Calculated properties

Crystal, Case, Theory, Remark, Result
wurtzite-phase Zn0.67Mg0.33O (0001) layer between two grounded Rh-terminated RhAl (001) contacts, "N = 8 cation planes, zigzag-chain ordering of the minority cation, RhAl (CsCl type) strained to the film, sharp interfaces, monodomain, planes counted along P", r2SCAN+rVV10, not checked against measurements; the electrode is strained by up to 5.8%, density of states at the Fermi level in cation plane 1 0.019 per eV per cation; density of states at the Fermi level in cation plane 2 0.0011 per eV per cation; density of states at the Fermi level in cation plane 3 0.00012 per eV per cation; density of states at the Fermi level in cation plane 4 2.5e-05 per eV per cation; density of states at the Fermi level in cation plane 5 7.6e-05 per eV per cation; density of states at the Fermi level in cation plane 6 0.00096 per eV per cation
MoO2F2 adsorbed on Mo(110) precovered with 23.2 B per nm², 1.12 nm² cell, r2SCAN+rVV10//rev-vdW-DF2, the same calculation in rev-vdW-DF2 missed its lab check on clean surfaces; it may split as it lands, change in adsorption energy from the clean surface (positive if weaker) 2.56 eV
C_Si–H complex near the interface between SiO2 and the polar faces of 4H-SiC, 1.4 Å into the 4H-SiC from its (000-1) carbon-face interface with SiO2 (interface 2), HSE, one site in one model; includes a wider rearrangement of the stack; its depth differs with its charge; this method missed its lab check, transition level above valence band of 4H-SiC (+3/+1) 0.34 eV
amorphous gallium zinc oxide with an atomic Ga:Zn ratio of 1:2, "O atom (bonded to 1 Ga and 3 Zn; 3.32 Å from the defect) at an O vacancy holding one H (charge -1; as H on metal; the missing O was bonded to 1 Ga and 3 Zn; nearest metals Ga at 1.7 Å, Zn at 1.9 Å, Zn at 2.1 Å, Zn at 2.3 Å and Ga at 3.5 Å)", r²SCAN, "not checked against measurements; a learned potential made the glass; metals trap two of the electrons, and in HSE06 such forms are almost never as stable as charge +1; without the cell's charged background, about 0.2 eV higher per unit of positive charge; with the core hole its sign may differ", initial-state O 1s binding-energy shift (relative to its element's mean in the defect-free film) 0.40 eV; initial-state O 1s binding-energy shift (relative to the same atom without the defect) -0.04 eV
the reaction Si2Cl6* → SiCl2SiCl3* + Cl* on Si-terminated C54-TiSi2(111) precovered with 5.1 I per nm², 1.36 nm² cell, RPBE//rev-vdW-DF2, "the layer rearranges into a higher form than its reference, and a lower one may exist; only an estimate, as no saddle converged", energy of the transition state relative to the gas-phase reactant 4.02 eV
single Cr atom adsorbed on monolayer 1T-PtS2, -, r2SCAN+rVV10, -, distance to the nearest S atom (at the easiest hop's saddle) 2.36 Å; height above the clean surface's outermost atom (at the easiest hop's saddle) 1.63 Å; Bader charge (at the easiest hop's saddle) 0.81 e; magnitude of its Hirshfeld spin moment (at the easiest hop's saddle) 4.59 μB
Se1 Zn1, "(H_{i}–Va_{Zn}) defect complex, charge -1, atom: Se with 3 Zn at 2.39 to 2.40 Å, 2.3 Å from the defect", r²SCAN, -, Bader charge of Se (ground state) -0.76 e; change in the Bader charge of Se (from the perfect crystal) 0.04 e
hexagonal La2O3, Cu_{La}, r²SCAN, the spin is unsure, "local moment on the Cu atom (charge +4, in its PAW sphere) 0.03 μB; local moment on the Cu atom (charge +3, in its PAW sphere) 0.02 μB; local moment on the Cu atom (charge -1, in its PAW sphere) 0.58 μB"